Crystal & Symmetry & Theory & Remark & Electron effective mass [m0] \\
\hline
monoclinic H$_{8}$SeSr$_{8}$Te$_{3}$ & #12 & BEEF-vdW & doubtful & 0.44 \\